According to DFT-PBEsol, a (110) thin film of TaNbWMo (t ≈ 9 Å, outermost Mo atoms replaced with Ru) has a mean nearest-neighbour (NN) spacing of 2.666 Å, a distance between the outermost atomic planes of 6.660 Å and a shortest interatomic distance between a substituted site and the remainder of the film of 2.606 Å.